DFT results

| Formula | Space group | System | Functional | Result |
|---|---|---|---|---|
| CaZr(AsO₄)₂ | I4̄m2, #119 | - | hybrid DFT (HSE06) | κL along a at 300 K (HSE06, BTE) 7.24 W/(m K); bb component of the lattice thermal conductivity tensor at 300 K (BTE with HSE06 force constants) 7.24 W/(m K); lattice thermal cond. κ_latt ∥ c (T = 300 K, HSE06, Boltzmann eq.) 10.79 W/(m K); HSE06 BTE mean free path Λ50 at 50% thermal conductivity accumulation at 300 K 28.5 nm; orientation-averaged phonon thermal conductivity at 300 K excluding phonon-isotope scattering (BTE with the HSE06 hybrid functional) 8.46 W/(m K); relative contribution of four-phonon processes to the scattering of heat-carrying modes at 300 K, from the Boltzmann transport equation with HSE06 5.9 % |
| Pd₂PtZnAl₂ | Pmc2₁, #26 | - | DFT (r2SCAN) | calculated bandgap energy 0.00 eV |
| kesterite Ag₂ZnSnTe₄ | - | temperature: 300 | DFT (r2SCAN) | phonon thermal conductivity along the c axis at 300 K from r2SCAN Boltzmann transport calculations 1.76 W/(m K) |
| DyCuO₃ | Pnma, #62 | - | r²SCAN+U+rVV10 | volume per atom 10.6 Å³ per atom |
| HgIn2Te4 | R3 | temperature: 300 | r²SCAN+rVV10 | phonon thermal conductivity along the c axis at 300 K from r2SCAN Boltzmann transport calculations 0.89 W/(m K) |
| ScAsO₄ | Cmmm, #65 | - | DFT (r2SCAN) | density 4.82 g cm⁻³; decomposition energy (negative if stable) 154 meV/atom; cohesive energy of the solid 5.36 eV/atom |
| Cu₂SnBi₆ | R3̄m, #166 | - | r²SCAN+rVV10 | ΔEf 0.10 eV/atom |
| Sc₄Pd | I4/mmm, #139 | - | r²SCAN+rVV10 | charge-current spin polarization Pj (majority spin positive) 0.00 %; RMS Fermi velocity vF,rms 3.07 10⁵ m/s; smallest principal value of the plasma frequency tensor 1.15 eV; resistivity × mean free path (ρλ) 23.0 10⁻¹⁶ Ω m²; ρ × λ (best axis) 16.6 10⁻¹⁶ Ω m²; resistivity–mean free path product along the least favorable axis 102.3 10⁻¹⁶ Ω m² |
| Hf₃Ta₂Si₃B | P6₃/mcm, #193 | (213̄0)-oriented surface | DFT (r2SCAN) | E_surf 2.41 J m⁻² |
| Sr₂Pr₂As₃Br | R3̄m, #166 | - | r²SCAN+rVV10 | ΔEf -1.79 eV/atom |
| In₂Si₂O₇ | P2₁/c, #14 | - | r²SCANh | calculated bandgap energy 4.30 eV |
| PbSn3O8 | P2 | (010) surface | r²SCAN+rVV10 | E_surf 1.56 J m⁻² |
| Li₃PS₄ | I4̄2m, #121 | gap: HSE06, wavelength: 193, period: 100, width: 30, height: 150 | r²SCAN with the gap of HSE06, with independent particles | 193 nm refractive index (RI) of the film 2.52; k_film(193 nm) 1.34 |
| CoSbSe | Pca2₁, #29 | (010)-oriented surface, spin polarization neglected | DFT (r2SCAN) | ionisation energy 5.30 eV |
| Cu2Ge3As2Te2 | Pc | - | r²SCAN+rVV10 | ΔEf -0.03 eV/atom |
| Ta₄CN | C2/m, #12 | - | DFT (r2SCAN) | ΔEf -0.83 eV/atom |